Computed values

Calculations on the aqueous cleavage of the B-O bond of [B(OH)F2-OSiH3]⁻ (a cluster model of borosilicate glass) by acid hydrolysis with H3O⁺ (3 further explicit waters, etchant at 1 mol/L, dissociative path) with ωB97M-V/C-PCM//B3LYP-D4 (remark: this method missed its lab check) yield a relative Gibbs energy of the pre-reactive complex (25 °C, separated reactants as zero) of -9.4 kJ mol⁻¹, a Gibbs energy of the first transition state relative to the separated reactants (B-O breaks, 25 °C) of 35.1 kJ/mol, a ΔG(separated reactants → intermediate) for bond cleavage without replacement at 25 °C of 30.3 kJ mol⁻¹ and a Gibbs free energy change from the separated reactants to the product complex at 25 °C of 2.8 kJ mol⁻¹. With r²SCAN, we obtain for Al on Ti's site in amorphous Ti47N33O20 (mean over sites) (remark: not checked against measurements; a learned potential made the glass) a substitution energy relative to bulk Al and bulk Ti of 1.76 eV. With r²SCAN+rVV10, we obtain for Pca2₁ ZrO2 with 6.25% Ce on the cation sites ((001)-oriented film at +1% epitaxial strain, biaxial, one Zr30Ce2O64 special quasirandom structure, uniform switching through the t-phase) an anion switching displacement relative to the cations (mean) of 0.536 Å and an effective anion charge averaged over the switching path of -1.92 e. Calculations on interstitial O in amorphous Ga-Zn oxide (Ga:Zn = 1:1) (at a site where it rests at charge 0 as a peroxide ion, with O bonded to Zn at 2.02 Å, Ga at 2.04 Å, Zn at 2.25 Å, and O bonded to Zn at 1.99 Å, Zn at 2.02 Å) with HISS (remark: a learned potential made the glass; not checked against measurements, and a related check on crystals missed; a single hole may be bound too weakly; one site in one model) yield a (−/0) level's depth below the conduction band minimum of 1.27 eV, a (2−/−) level's depth below the conduction band minimum of 2.50 eV, an acceptor ionization energy (−/0) of 2.82 eV and a (2−/−) level relative to the valence band maximum of 1.60 eV.